First-principles data

formula & space group & case & functional & remark & result \\
\hline
Pa$_3$P$_4$ & I$\bar{4}$3d & neutral H$_{i}$ center, 28 atoms/cell & DFT-r2SCAN & - & density of states within about 0.4 eV of the Fermi level 1.219 states/eV per atom \\
AgP$_2$VS$_6$ & P2/c & - & rVV10 & not the ground state & density of states within about 0.4 eV of the Fermi level 0.273 states/eV per atom; spin polarisation near the Fermi level 58.98 %; largest spin moment on one atom 1.715 μB \\
TaIr$_2$ & P$\bar{1}$ & - & DFT-r2SCAN & - & density of states within about 0.4 eV of the Fermi level 0.560 states/eV per atom \\
SrCa$_2$In$_2$Ge & Cmcm & - & DFT-r2SCAN & - & density of states within about 0.4 eV of the Fermi level 0.416 states/eV per atom \\
Y$_4$AsSe$_3$ & Pm$\bar{3}$m & Lu$_{Y}$ center (next to 2 As and 4 Se), 1/16 substitution & DFT-r2SCAN & - & density of states within about 0.4 eV of the Fermi level 0.418 states/eV per atom \\
Ta$_2$Mo$_3$ & I4/mmm & Re$_{Mo}$ center (14-fold site), 1/15 substitution & r²SCAN+SOC & - & density of states within about 0.4 eV of the Fermi level 0.493 states/eV per atom \\
NiCuAl$_2$ & Cm & neutral v$_{Al}$ center (next to 9 Al and 3 Ni), 36 atoms/cell & DFT-r2SCAN & - & density of states within about 0.4 eV of the Fermi level 0.521 states/eV per atom \\
TiPdSi$_2$ & P4/mmm & Ga$_{Pd}$ center, 12.5% Ga substitution & DFT-PBEsol & - & density of states within about 0.4 eV of the Fermi level 0.496 states/eV per atom \\
YFePdSi$_2$ & I$\bar{4}$m2 & - & DFT-HSE06 & - & density of states within about 0.4 eV of the Fermi level 0.267 states/eV per atom \\
TiCrN$_2$ & P$\bar{3}$m1 & Sn$_{Cr}$ center (site 1 of 2), 1/12 substitution & AM05 & not the ground state & density of states within about 0.4 eV of the Fermi level 0.573 states/eV per atom; spin polarisation near the Fermi level 35.35 %; net spin moment of the cell 27.68 μB; largest spin moment on one atom 2.621 μB \\
Mn4YSi2 & Cmmm, #65 & neutral native yttrium interstitial (Y_i), supercell size: 28 atoms & DFT (LDA) & - & density of states within about 0.4 eV of the Fermi level 0.686 states/eV per atom \\
Y$_3$IrCu$_2$Al$_3$ & P$\bar{6}$2m & - & OFR2 & - & density of states within about 0.4 eV of the Fermi level 0.819 states/eV per atom \\
AcMnOTe$_2$ & C2/m & - & r²SCAN+rVV10 & not the ground state & density of states within about 0.4 eV of the Fermi level 0.256 states/eV per atom; spin polarisation near the Fermi level 70.52 %; largest spin moment on one atom 4.086 μB \\
infinite-layer SrCuO$_2$ & - & - & r²SCAN-L & - & density of states within about 0.4 eV of the Fermi level 0.195 states/eV per atom \\
CoPdAs$_6$ & C2/m & neutral O$_{i}$ center, 32 atoms/cell & AM05 & doubtful & density of states within about 0.4 eV of the Fermi level 0.366 states/eV per atom \\
HfWC & P31m & neutral W$_{Hf}$ center, 27 atoms/cell & DFT-PBEsol & - & density of states within about 0.4 eV of the Fermi level 0.403 states/eV per atom \\
Mo$_2$SiGe$_3$ & Cm & - & DFT-r2SCAN & - & density of states within about 0.4 eV of the Fermi level 0.164 states/eV per atom \\
TiCoPdGa & I$\bar{4}$m2 & neutral v$_{Ti}$ center, 32 atoms/cell & DFT-PBEsol & - & density of states within about 0.4 eV of the Fermi level 0.531 states/eV per atom \\
Sn$_3$Ge$_7$Si$_2$ & P3m1 & - & r²SCAN+SOC & doubtful & density of states within about 0.4 eV of the Fermi level 0.158 states/eV per atom \\
Nb$_2$Mn$_3$Rh & P6$_3$/mmc & Ru$_{Rh}$ center, 1/6 substitution & DFT-r2SCAN & - & density of states within about 0.4 eV of the Fermi level 1.042 states/eV per atom \\
CoPt4Ni3Si8 & Pm & Au substituting for Pt (site 1 of 4), 1 in 8 & r²SCAN-L & - & density of states within about 0.4 eV of the Fermi level 0.272 states/eV per atom \\
Ni$_4$AgIn & F$\bar{4}$3m & Fe$_{Ni}$ center, 1/16 substitution & DFT-r2SCAN & - & density of states within about 0.4 eV of the Fermi level 0.846 states/eV per atom; spin polarisation near the Fermi level -39.79 %; net spin moment of the cell 9.771 μB; largest spin moment on one atom 3.089 μB \\
SrCaCu2P2 & P-3m1 & neutral Ca-on-Cu antisite, 24-atom cell & AM05 & - & density of states within about 0.4 eV of the Fermi level 0.318 states/eV per atom \\
RuPb$_2$ & P4$_2$/mnm & - & optB88-vdW & - & density of states within about 0.4 eV of the Fermi level 0.571 states/eV per atom \\
Y$_2$Rh$_5$As$_2$ & P4/mmm & - & N12 & - & density of states within about 0.4 eV of the Fermi level 0.575 states/eV per atom \\
Zr2CoGe2 & C2/m & - & HISS & - & density of states within about 0.4 eV of the Fermi level 0.386 states/eV per atom \\
LuAg4 & C2/m & neutral Lu vacancy, 30-atom cell & DFT-HSE06 & - & density of states within about 0.4 eV of the Fermi level 0.299 states/eV per atom \\
FeCoAl & P3m1 & neutral Fe$_{Co}$ center (14-fold site), 36 atoms/cell & DFT (LDA) & - & density of states within about 0.4 eV of the Fermi level 0.843 states/eV per atom; spin polarisation near the Fermi level -4.76 %; net spin moment of the cell 28.36 μB; largest spin moment on one atom 2.470 μB \\
NiAs-type PtSn & P63/mmc & Cr substituting for Sn, 1 in 16 & DFT-r2SCAN & - & density of states within about 0.4 eV of the Fermi level 0.375 states/eV per atom; spin polarisation near the Fermi level 7.31 %; net spin moment of the cell 4.111 μB; largest spin moment on one atom 3.807 μB \\
TiPtNiZn & I-4m2 & neutral Ti-on-Zn antisite, 32-atom cell & DFT-HSE06 & doubtful: the average over energy may be far from the value at the Fermi level itself, and can even change the other way & density of states within about 0.4 eV of the Fermi level 0.271 states/eV per atom \\
Y$_6$In$_2$C & Fm$\bar{3}$m & P$_{C}$ center, 1/4 substitution & DFT-r2SCAN & - & density of states within about 0.4 eV of the Fermi level 0.692 states/eV per atom \\
HfNi$_4$Al$_3$ & R$\bar{3}$m & Pb$_{Al}$ center (8-fold site), 1/12 substitution & DFT-HSE06 & - & density of states within about 0.4 eV of the Fermi level 0.368 states/eV per atom \\